Computed values

crystal; case; functional; remark; local p-channel spin population (PAW-sphere projection) [electrons]
monoclinic hafnium oxide; Ti incorporated on the Hf sublattice complexed with Sc incorporated on the Hf sublattice, charge 0, spin 1/2, about C1 symmetry, nucleus: O with 3 Hf at 2.05 to 2.20 Å, 2.6 Å from the atom with the most spin; hybrid DFT (HSE06); a lower, rearranged state exists; 0.079